Calculated properties

adsorbed O atom on O-precovered Ir(111), precoverage 7.8 × 10¹⁴ cm⁻², slab area 1.03 × 10⁻¹⁴ cm² per cell by rev-vdW-DF2 -> minimum bond length from adsorbed-species oxygen to surface iridium 2.04 Å